Computed values

crystal & case & method & remark & result \\
\hline
amorphous In-Ga-Zn oxide (In:Ga:Zn = 2:3:1) & O atom (bonded to 2 In and 1 Ga; 3.43 Å from the defect) at interstitial H (charge +1; as a hydroxyl; nearest metals Ga at 2.6 Å, In at 2.6 Å, Ga at 2.7 Å, In at 2.8 Å and In at 3.0 Å) & LAK on r2SCAN geometries & such values missed their lab check; a learned potential made the glass & NQCC C_Q for ¹⁷O 4.75 MHz \\
H-covered Si(111) surface, apart from the reacting sites & reaction SiHCl3(g) → SiCl3* + H* (dissociative adsorption) at two neighbouring top atoms (bare Si and bare Si), 1.15 nm² cell & transition-state theory on HSE06-D3(BJ)//r2SCAN+rVV10 & r2SCAN+rVV10 missed its lab check on barriers & log10 of the reaction rate per free site in s⁻¹ from the gas at 1 Torr and 400 °C 4.1; log10 of the reaction rate per free site in s⁻¹ from the gas at 1 Torr and 600 °C 3.6; log10 of the reaction rate per free site in s⁻¹ from the gas at 1 Torr and 800 °C 3.4; log10 of the reaction rate per free site in s⁻¹ from the gas at 1 Torr and 1000 °C 3.3; log10 of the surface reaction rate constant in s⁻¹, starting from the adsorbed state, at 400 °C 11.3; log10 of the surface reaction rate constant in s⁻¹, starting from the adsorbed state, at 600 °C 11.6 \\
otherwise H-covered Si(001)-2×1 & reaction Ge2H6(g) → GeH3* + GeH3* (dissociative adsorption; GeH3 goes to the Si atom and GeH3 to the Ge atom) at the two atoms of one dimer (bare Si and bare Ge), 2.36 nm² cell & transition-state theory on r2SCAN+rVV10 & this method missed its lab check on barriers; a lower path may exist & log10 of the reaction rate per free site in s⁻¹ from the gas at 1 Torr and 400 °C 0.1; log10 of the reaction rate per free site in s⁻¹ from the gas at 1 Torr and 600 °C 0.5; log10 of the reaction rate per free site in s⁻¹ from the gas at 1 Torr and 800 °C 0.8; log10 of the reaction rate per free site in s⁻¹ from the gas at 1 Torr and 1000 °C 1.1; log10 of the surface reaction rate constant in s⁻¹, starting from the adsorbed state, at 400 °C 7.4; log10 of the surface reaction rate constant in s⁻¹, starting from the adsorbed state, at 600 °C 8.6 \\
amorphous ternary oxide containing gallium and zinc in a mole ratio of 2 to 1 & O atom (neighbours Ga at 1.86 Å (which has 4 O), Zn at 1.97 Å (4 O), Zn at 2.09 Å (5 O); H at 2.10 Å; 2.09 Å from the defect) at an O vacancy holding two H (charge +1; as two H on metals; the missing O was bonded to 2 Ga and 2 Zn; nearest metals Ga at 2.2 Å, Zn at 2.4 Å, Ga at 2.4 Å, Zn at 2.6 Å and Ga at 3.6 Å) & LAK on r2SCAN geometries & a learned potential made the glass; this form is never the stable one in HSE06 & ¹⁷O isotropic hyperfine coupling constant -55.0 MHz; smallest-magnitude principal component of the oxygen-17 hyperfine interaction -24.0 MHz; ¹⁷O hyperfine principal value (intermediate in magnitude) -26.0 MHz; ¹⁷O hyperfine tensor eigenvalue of greatest magnitude -114 MHz \\